Relaxed structures from a DFT study of these cases:
- the reaction Mg* + CNCH3(g) → Mg(CNCH3)* at a top Mg atom (originally bonded to 5 Cl) on MgCl2(10-14)
- the reaction Mg(CNCH3)* + 2 Cl* → Mg vacancy + MgCl2(CNCH3)(g) at a top Mg atom (originally bonded to 5 Cl) on MgCl2(10-14)
- the reaction Mg* + 2 Cl* → Mg vacancy + MgCl2(g) at a top Mg atom (originally bonded to 5 Cl) on MgCl2(10-14)
- the reaction Mg* + 2 Cl* + CNCH3(g) → Mg vacancy + MgCl2(CNCH3)(g) at a top Mg atom (originally bonded to 5 Cl) on MgCl2(10-14)
- the etch reaction MgCl2(s) + CNCH3(g) → MgCl2(CNCH3)(g) of bulk MgCl2 (R-3m)
- a top Mg atom (originally bonded to 5 Cl) carrying 1 CNCH3 on MgCl2(10-14)

They can include metastable forms and reference structures, such as a clean host or a free molecule. Learned potentials proposed many of the starting structures, and made any amorphous part.

A slab (2 C, 48 Cl, 3 H, 24 Mg and 1 N atoms), relaxed in r2SCAN+rVV10 with the first 18 atoms held:
78
Lattice="13.0282 0 0 -5.1109 11.9838 0 0 0 27.5" pbc="T T F"
Cl 9.892 1.832 6.002
Cl 6.869 3.83 6.003
Cl 3.846 5.826 6.003
Cl 0.823 7.823 6.002
Cl -2.2 9.82 6
Cl 7.805 11.818 6
Cl 5.068 1.102 6.438
Cl 2.045 3.099 6.439
Cl -0.978 5.096 6.438
Cl 9.027 7.093 6.437
Cl 6.004 9.091 6.437
Cl 2.981 11.088 6.437
Mg 7.574 1.609 6.532
Mg 4.551 3.606 6.533
Mg 1.528 5.603 6.533
Mg -1.496 7.6 6.531
Mg 8.51 9.597 6.531
Mg 5.486 11.595 6.531
Mg 4.965 0.941 8.919
Mg 1.93 2.926 8.917
Mg -1.091 4.925 8.926
Mg 8.913 6.92 8.917
Mg 5.897 8.932 8.918
Mg 2.877 10.931 8.921
Cl 2.515 0.504 8.967
Cl 7.438 1.396 8.961
Cl -0.529 2.502 8.987
Cl 4.406 3.389 8.955
Cl 9.487 4.492 8.987
Cl 1.381 5.381 8.957
Cl 6.456 6.508 8.966
Cl -1.642 7.378 8.956
Cl 3.441 8.507 8.973
Cl 8.367 9.379 8.954
Cl 0.426 10.499 8.973
Cl 5.345 11.386 8.96
Cl 4.905 0.846 11.435
Cl 1.887 2.837 11.419
Cl 6.931 3.973 11.446
Cl -1.145 4.843 11.442
Cl 8.849 6.845 11.419
Cl 5.833 8.84 11.434
Cl 2.814 10.836 11.439
Cl 7.914 11.931 11.446
Mg 2.455 0.418 11.48
Mg -0.587 2.406 11.505
Mg 9.423 4.4 11.506
Cl 3.914 5.97 11.46
Mg 6.401 6.419 11.482
Cl 0.909 7.952 11.474
Mg 3.386 8.423 11.485
Cl -2.094 9.938 11.46
Mg 0.371 10.414 11.484
Cl 9.99 1.979 11.664
Mg 6.807 3.779 13.87
Mg 3.792 5.768 13.881
Mg 0.793 7.781 13.895
Mg -2.235 9.748 13.881
Mg 7.781 11.742 13.87
Cl 2.386 0.242 13.974
Cl -0.496 2.255 13.956
Cl 9.248 4.423 13.957
Cl 6.267 6.287 13.974
Cl 3.28 8.269 13.979
Cl 0.271 10.258 13.979
Mg 9.899 1.847 14.234
Cl 4.48 3.55 14.418
Cl 8.483 9.512 14.418
Cl 7.512 1.592 14.463
Cl 1.48 5.567 14.519
Cl -1.511 7.543 14.522
Cl 5.493 11.536 14.461
C 10.52 2.772 16.208
N 11.065 3.576 16.836
H -0.224 4.633 16.988
H -1.719 5.584 17.127
C -1.233 4.647 17.401
H -1.198 4.545 18.484

A slab (2 C, 48 Cl, 3 H, 24 Mg and 1 N atoms), relaxed in r2SCAN+rVV10 with the first 18 atoms held:
78
Lattice="13.0282 0 0 -5.1109 11.9838 0 0 0 27.5" pbc="T T F"
Cl 9.892 1.832 6.002
Cl 6.869 3.83 6.003
Cl 3.846 5.826 6.003
Cl 0.823 7.823 6.002
Cl -2.2 9.82 6
Cl 7.805 11.818 6
Cl 5.068 1.102 6.438
Cl 2.045 3.099 6.439
Cl -0.978 5.096 6.438
Cl 9.027 7.093 6.437
Cl 6.004 9.091 6.437
Cl 2.981 11.088 6.437
Mg 7.574 1.609 6.532
Mg 4.551 3.606 6.533
Mg 1.528 5.603 6.533
Mg -1.496 7.6 6.531
Mg 8.51 9.597 6.531
Mg 5.486 11.595 6.531
Mg 4.963 0.94 8.917
Mg 1.928 2.929 8.92
Mg -1.091 4.925 8.929
Mg 8.916 6.919 8.92
Mg 5.897 8.93 8.916
Mg 2.875 10.929 8.919
Cl 2.512 0.509 8.964
Cl 7.436 1.394 8.959
Cl -0.527 2.506 8.992
Cl 4.403 3.388 8.957
Cl 9.49 4.495 8.991
Cl 1.38 5.381 8.958
Cl 6.461 6.507 8.963
Cl -1.641 7.377 8.957
Cl 3.443 8.505 8.966
Cl 8.368 9.376 8.955
Cl 0.423 10.501 8.967
Cl 5.344 11.383 8.958
Cl 4.899 0.843 11.433
Cl 1.877 2.836 11.433
Cl 6.938 3.97 11.426
Cl 3.919 5.963 11.439
Cl 8.85 6.836 11.433
Cl 0.909 7.952 11.443
Cl 5.832 8.834 11.432
Cl -2.103 9.941 11.438
Cl 2.81 10.83 11.435
Cl 7.909 11.936 11.426
Mg 2.451 0.418 11.477
Mg -0.59 2.408 11.517
Mg 9.425 4.399 11.517
Cl -1.148 4.839 11.454
Mg 6.401 6.415 11.477
Mg 3.383 8.418 11.479
Mg 0.366 10.41 11.479
Cl 9.986 1.972 11.602
Mg 6.787 3.736 13.837
Mg 7.752 11.705 13.836
Mg 3.777 5.743 13.855
Mg 0.767 7.737 13.859
Mg -2.249 9.723 13.854
Cl 2.358 0.226 13.964
Cl -0.58 2.216 13.989
Cl 9.244 4.332 13.989
Cl 6.261 6.254 13.964
Cl 3.262 8.244 13.97
Cl 0.254 10.231 13.97
Mg 9.855 1.775 14.133
Cl 7.451 1.512 14.329
Cl 5.445 11.444 14.327
Cl 4.47 3.528 14.419
Cl 1.464 5.524 14.441
Cl -1.543 7.51 14.437
Cl 8.47 9.493 14.419
C 10.169 2.239 16.312
N 10.389 2.564 17.4
C 10.684 2.997 18.71
H 11.23 3.938 18.661
H 11.292 2.245 19.21
H 9.755 3.14 19.26

A molecule (2 C, 2 Cl, 3 H, 1 Mg and 1 N atoms), relaxed in r2SCAN+rVV10:
9
pbc="F F F"
Mg 0.316 -2.06 -1.767
Cl -0.928 -1.577 -3.525
Cl 1.716 -3.498 -0.849
C 0.055 -0.386 -0.319
N -0.078 0.487 0.426
C -0.239 1.556 1.336
H -1.175 1.427 1.875
H 0.593 1.557 2.038
H -0.26 2.494 0.784
